DFT results

Formula  System  Method  Remark  Result
gas-phase reaction SiH2F2 → SiF2 + H2  -  transition-state theory on CCSD(T)//PBE0-D3(BJ) with Lindemann falloff  the same calculation in ωB97M-V missed its lab check on main-group rates  log10 of the rate constant in s⁻¹ (300 °C, in 100 Pa of N2) -19.1
inward diffusion of N at the Si-terminated tetragonal MoSi2(112) surface  the most weakly bound atom of an adsorbed layer of 4.8 N atoms/nm² (4 per cell), with the others left on the surface, from its most stable site on the surface to that up to 2.15 Å deep  r2SCAN+rVV10 + harmonic transition-state theory on rescaled rev-vdW-DF2 geometries and vibrations  not checked against measurements  log10 of the rate constant in s⁻¹ (200 °C) -9.9; log10 of the rate constant in s⁻¹ (300 °C) -5.9; log10 of the rate constant in s⁻¹ (400 °C) -3.0